Calculated properties

r2SCAN meta-GGA gives the (10-12) twin boundary in WC-type WC (remark: not checked against measurements) an interfacial energy of the grain boundary of 2.43 J/m2 and an excess volume per unit area of 0.14 Å.
HSE06 ΔSCF predicts that the mean line of the regular As atoms inside the GaAs in a stack of overlayer of Al₂O₃ on (001)-oriented GaAs terminated by gallium atoms (remark: one small model of the interface) has an As 3d binding energy relative to gas-phase AsH₃ (solid referenced to the GaAs valence band maximum, gas to the vacuum level) of -8.36 eV.
DFT (PBEsol) predicts that the band of the O-H stretch of hydrogen-bonded OH bonded to Si (one mode per cell) at the reacting site before the step O-H* + O-Hf(NEtMe)3* → (O)2Hf(NEtMe)2* + HNEtMe (earlier: Hf(NEtMe)4 binds at O-H and loses NEtMe as HNEtMe) on amorphous SiO₂ surface carrying 4.1 × 10¹⁴ OH/cm² (1.5 nm² cell) (remark: not checked against measurements; one small patch, and a learned potential made the glass; rough, from few k-points) has an integrated IR absorption intensity per cell, summed over both in-plane polarisations of 1700 km/mol.
rev-vdW-DF2//r2SCAN+rVV10 predicts that Ta(NtBu)(NEt2)3 adsorbed on amorphous HfO2 with 6.7 OH per nm² (coverage 0.42 per nm², reacted: TaC16H40N4 (with H from the surface, on O)) (remark: not checked against measurements; one small patch, and a learned potential made the glass; other products may be lower) has a reaction energy for chemisorption from the gas, with reaction at the surface (negative = exothermic) of -1.55 eV.